Calculated properties

r2SCAN ΔSCF on r2SCAN+rVV10 geometries predicts that a surface Hf atom (bonded to 6 O, and to N of the adsorbate; 1.5 Å below the adsorbate-free surface's top heavy atom) beside the adsorbed product of the step O-H* + SiH2(NEt2)2 → O-SiH2(NEt2)* + HNEt2 on hydroxylated monoclinic HfO2(-111), with 2.3 terminal OH and 2.3 bridging OH per nm² (coverage 0.76 per nm²) (remark: its lab check passed, but had no case like this; the product may have lower forms; less sure for a transition metal in a compound) has a core-level Hf 4f7/2 binding-energy shift (relative to the substrate's own line) of 0.20 eV, an initial-state part of the Hf 4f7/2 shift (relative to the substrate's own line) of 0.18 eV and a final-state (screening) part of the Hf 4f7/2 shift (relative to the substrate's own line) of 0.02 eV.